Calculated properties

## ScMgAgAl in F-43m
r2SCAN results
mean atomic volume: 18.9 A^3/atom

## InMgCeBr6 in P-31c
r2SCAN+U results
mean atomic volume: 36.0 A^3/atom